crystal	method	remark	result
Ge0.96875Sn0.03125/AlAs0.5625P0.4375 on Ge(110)	HSE06 with spin–orbit coupling	-	valence band offset (Ge0.96875Sn0.03125 relative to AlAs0.5625P0.4375) 1.476 eV; calculated E_g(Ge0.96875Sn0.03125) 0.579 eV; calculated E_g(AlAs0.5625P0.4375) 1.990 eV
R-3m PtCoO2(01-12) on P42/mnm TiO2(100)	r2SCAN+rVV10	this method failed a lab check: work of separation	ideal work of separation (W_sep) 0.76 J m-2